First-principles data

We ran r2SCAN meta-GGA on Nb2Ta2C3 (space group C2/m) and found that its ε_2^inter(3 eV) is 18 and its ε_2^inter(5 eV) is 12.